DFT results

crystal  symmetry  case  method  remark  result
tetragonal Y5Ag  P4/mmm  (110) surface, 10.0 Å slab  WC  -  density of states within about 0.2 eV of the Fermi level 1.734 states/eV per atom
trigonal Mg2VI6  P-31m  2D form, 1-layer-thick film  rVV10  -  electron affinity 3.37 eV
hexagonal AlB2  P6/mmm  B-site O (O_B), substitution level 1/36  DFT-PBEsol  -  density of states within about 0.4 eV of the Fermi level 0.120 states/eV per atom
monoclinic Ga7P4As3  Cm  neutral As-on-P antisite (As_P) (site 2 of 4), pure-element reservoirs, 42-atom supercell  DFT-PBEsol  -  formation energy 0.18 eV
orthorhombic PbZrF6  Cmme  (110) surface, 15.6 Å slab  vdW-DF3-opt1  -  ionization potential 8.65 eV
monoclinic Mg2Cd4Zn2PTe7  Cm  close dopant pair  r2SCAN+D4  doubtful: the reference from which the result counts may be unsound  interaction energy of the pair (negative for attraction) -0.202 eV
rhombohedral WAu9Sn2  R3  two widely spaced dopants  DFT-r2SCAN  -  density of states within about 0.4 eV of the Fermi level 0.463 states/eV per atom
orthorhombic Sr2MgSb2  Cmc21  -  PET-MAD-S 1.6 (machine-learned potential)  -  volume 34.1 Å³ per atom
Rh5Pt  P4/mmm  (110) surface, 3.8 Å film  DFT-PBEsol  -  work function 5.45 eV
tetragonal CoPtNi3  I4mm  (110) surface, 7.3 Å slab  DFT-r2SCAN  -  density of states within about 0.2 eV of the Fermi level 1.081 states/eV per atom; spin polarisation near the Fermi level -66.73 %; largest spin moment on one atom 2.087 μB
cubic Sc4CdZnO8  F-43m  neutral Sc vacancy (V_Sc), 28 atoms per supercell  DFT-r2SCAN  -  mean outward shift of the defect site's first shell of neighbours 0.227 Å; largest shift of a host atom 0.288 Å
tetragonal Ni5Cu  P4/mmm  (110) surface, 5.2 Å slab  SevenNet-0 (machine-learned potential)  -  surface energy 1.78 J/m²